Computed values

Calculations on a C atom (in C12H14Hf; bonded to 3 C and Hf; one of 2 alike) of the adsorbed product of the step O-H* + O-Hf(MeCp)2(OMe)* → (O)2Hf(MeCp)2* + MeOH (earlier: Hf(MeCp)2Me(OMe) binds at O-H and loses Me as CH4) on amorphous SiO2 with 4.1 OH per nm² (coverage 0.69 per nm²) with r²SCAN on r²SCAN+rVV10 geometries (remark: one small patch, and a learned potential made the glass; the surface is metastable, as it has a lower form; the product may have lower forms) yield a Bader effective charge of carbon in the ground state of -0.11 e, a Bader atomic charge q(C) in the core-hole final state, hole charge counted of -1.26 e, a change in adsorbate Bader electron population from the ground state to the core-hole state (overestimates electron transfer) of 0.11 and a spread of initial-state C 1s binding-energy shifts over like sites (maximum minus minimum) of 0.07 eV.
With r²SCAN on r²SCAN+rVV10 geometries, we obtain for a C atom (in C8H13Pt; bonded to 3 H and C) of the adsorbed product of the step Pt(MeCp)Me3 → Pt(MeCp)Me2* + Me* on O-precovered Ru(0001) (0.25 ML, hcp sites, 2×2) (surface coverage 0.99 nm⁻²) (remark: the product may have lower forms; the hole is probably overscreened in this small cell; a charge-transfer final state, so the main line may lie higher) a Bader atomic charge q(C) in the core-hole final state, hole charge counted of -1.11 e and a change in adsorbate Bader electron population from the ground state to the core-hole state (overestimates electron transfer) of 0.68.
With r²SCAN on r²SCAN+rVV10 geometries, we obtain for a C atom (in C2H6HfN; bonded to 3 H and N; one of 2 alike) of the adsorbed product of the step O-H* + (O)2Hf(NMe2)2* → (O)3Hf(NMe2)* + HNMe2 (earlier: Hf(NMe2)4 binds at O-H and loses NMe2 as HNMe2, then the grafted group loses NMe2 as HNMe2 to another O-H) on hydroxyl-covered monoclinic HfO<sub>2</sub>(-111) with OH densities of 2.3 nm⁻² (terminal) and 2.3 nm⁻² (bridging) (surface coverage 0.76 nm⁻²) (remark: the product may have lower forms) a Bader effective charge of carbon in the ground state of 0.42 e, a Bader atomic charge q(C) in the core-hole final state, hole charge counted of -0.73 e, a change in adsorbate Bader electron population from the ground state to the core-hole state (overestimates electron transfer) of 0.16 and a spread of initial-state C 1s binding-energy shifts over like sites (maximum minus minimum) of 0.21 eV.
With r²SCAN on r²SCAN+rVV10 geometries, we obtain for a C atom (in C8H10O2Ru; bonded to 3 H and C; one of 2 alike) of the adsorbed product of the step Ru(dmbd)(CO)3 → Ru(dmbd)(CO)2* + CO* (dmbd = 2,3-dimethylbutadiene) on clean (110) surface of molybdenum (surface coverage 0.89 nm⁻²) (remark: the product may have lower forms) a Bader effective charge of carbon in the ground state of 0.02 e and a spread of initial-state C 1s binding-energy shifts over like sites (maximum minus minimum) of 0.10 eV.